Calculated properties

hexagonal Sc7As3 in P63mc / DFT-PBE / ρ_calc 4.25 g/cc / decomposition energy ΔE_d (compound minus competing phases) 13 meV per atom / E_coh per atom 4.66 eV atom⁻¹ / Fermi-level density of states 0.86 per eV per atom; vs measured: Sc7As3 (tetragonal, I4/mcm): density = 4.31 g/cm³ (X-ray density, X-ray diffraction)
AcCrAsH in P4/nmm / DFT-r2SCAN / computed E_gap 0.00 eV
hexagonal HfTc3B2 in P6/mmm / DFT-r2SCAN / magnetic moment per atom 0.00 μ_B/atom
orthorhombic V2B in Cmcm / DFT-r2SCAN / magnetic moment per atom 0.00 μ_B/atom
triclinic Lu3YTeSe5 in P1 / optB86b-vdW / magnetic moment per atom 0.00 μ_B/atom
tetragonal CaNi2Ga2 in I4/mmm / DFT (LDA) / cell volume per atom 15.5 Å³/atom
Sc2Mn in I4/mcm / DFT-PBE / max. atomic moment 2.31 μ_B / μ_0M 0.29 T / magnitude of the spin polarization at the Fermi level 18 % / ferromagnetic stabilization energy relative to the lowest competing magnetic order 22 meV per magnetic atom
half-Heusler LaAuPb / DFT-PBE / magnetic moment per atom 0.00 μ_B/atom
cubic CsFeO2, transition: Néel / r²SCAN+U fit to orders / T_N^MF (total-energy mapping) 1533 K / θ_CW (fit to energies of magnetic configurations) -1680 K / magnon bandwidth from energy mapping 156 meV / spin-wave velocity v_sw from exchange constants fitted to different magnetic orders 50.6 km/s
rhombohedral Ta3Ni6Ga2 in R-3m, nonmagnetic calculation / DFT-r2SCAN / cell volume per atom 13.0 Å³/atom
orthorhombic CaYCo2O6 in Imm2 / DFT-r2SCAN / magnetic moment per atom 0.10 μ_B/atom
iodargyrite (AgI) / DFT-r2SCAN / ρ_calc 5.48 g/cc / decomposition energy ΔE_d (compound minus competing phases) -82 meV per atom / E_coh per atom 2.37 eV atom⁻¹; vs measured: density = 5.67 g/cm³ (β, wurtzite); AgI (phase not stated): cohesive energy = 2.348 eV per atom